Simulation summary

## CoAgTe4 (space group P2/m, No. 10), pressurized to 1.5 GPa
LDA results
remark: without LO-TO splitting
top zone-centre optical mode: 247 1/cm

## AgRh4Ti5 (space group P4/mmm)
r2SCAN results
remark: without LO-TO splitting
top zone-centre optical mode: 298 1/cm

## Ca4AsTe2Cl (space group I4/mmm, No. 139)
PBEsol results
remark: without LO-TO splitting
top zone-centre optical mode: 214 1/cm

## CsRbLi4BiSb (space group Pmm2, No. 25)
r2SCAN results
remark: without LO-TO splitting
top zone-centre optical mode: 389 1/cm

## ZnInSn (space group P4/nmm, No. 129), at the lattice parameters of ZnInGa
PBEsol results
remark: without LO-TO splitting
top zone-centre optical mode: 220 1/cm

## Cu3Au-type Ni3Sn
HSE06 results
remark: without LO-TO splitting
top zone-centre optical mode: 257 1/cm

## In2Al2NSb3 (space group P-4m2, No. 115)
HSE06 results
remark: without LO-TO splitting
top zone-centre optical mode: 367 1/cm

## InGaMo2O8 (space group P-3m1)
PET-MAD-S 1.6 (machine-learned potential) results
remark: without LO-TO splitting
top zone-centre optical mode: 983 1/cm

## CaCdAl8O14 (space group C2, No. 5)
PBEsol results
remark: without LO-TO splitting
top zone-centre optical mode: 907 1/cm

## LiCu3TiTe4 (space group P-43m, No. 215), ε_biax = +3% in the (111) plane
HSEsol+SOC results
remark: without LO-TO splitting
top zone-centre optical mode: 303 1/cm

## zinc-blende AlP (space group F-43m)
r2SCAN results
remark: without LO-TO splitting
top zone-centre optical mode: 439 1/cm
experiment: zone-centre TO phonon 13.2 THz

## SnFe3Ge2 (space group P6/mmm, No. 191)
PBEsol results
remark: without LO-TO splitting
top zone-centre optical mode: 314 1/cm

## AgCuTlInSe4 (space group I-4, No. 82)
r2SCAN results
remark: without LO-TO splitting
top zone-centre optical mode: 209 1/cm

## NbPtAg4 (space group F-43m, No. 216), at the lattice parameters of NbPtCu4
PET-OMat-S (machine-learned potential) results
remark: without LO-TO splitting
top zone-centre optical mode: 531 1/cm

## MgCd2HgSe4 (space group Amm2)
PBEsol results
remark: without LO-TO splitting
top zone-centre optical mode: 274 1/cm

## InAl3P3Sb (space group P3m1)
PBEsol results
remark: without LO-TO splitting
top zone-centre optical mode: 442 1/cm